| Crystal | Symmetry | Case | Method | Remark | Isotropic ²⁹Si hyperfine coupling a [MHz] | Axial ²⁹Si hyperfine coupling b (A∥ = a + 2b) [MHz] |
|---|---|---|---|---|---|---|
| diamond cubic Si | Fd-3m | O_i–C_i pair, charge +1, spin 1/2, about Cs symmetry, nucleus: Si with 1 C at 1.81 Å and 3 Si at 2.34 to 2.39 Å, 1.81 Å from the atom with the most spin | r2SCAN on HSE06 geometries | sensitive to the k-mesh; rough, as it's sensitive to the k-mesh; the isotropic part lacks core polarization | 25.5 | -1.56 |